H/Si(100)-(2×1) at 1 ML coverage (one H on each dimerized Si), band of the symmetric C-H stretch of CH2 bonded to C and Si (mixed with the symmetric C-H stretch of CH2 bonded to two C; one mode per cell) at the reacting site after the step Si-H* + Si(nPr)Cl3 → Si-Si(nPr)Cl2* + HCl, 1.2 nm² cell by r2SCAN+rVV10 (remark: not checked against measurements; this method's intensities are noisy on Si and Ge, and weak ones by twofold or more; the product may have lower forms) => integrated IR absorption intensity per cell, polarised along the surface normal 6.7 km/mol
amorphous SiO2 with a surface OH density of 4.1 nm⁻², band of the C-C stretch of CH bonded to two C (mixed with the bend of CH bonded to two C; the highest in wavenumber of 4 such; 2 modes per cell) at the reacting site after the step O-H* + SiPh(OMe)3 → O-SiPh(OMe)2* + MeOH, 1.5 nm² cell by PBEsol (remark: not checked against measurements; one small patch, and a learned potential made the glass; the product may have lower forms; rough, from few k-points) => infrared intensity per cell, sum of the two in-plane polarizations 19 km/mol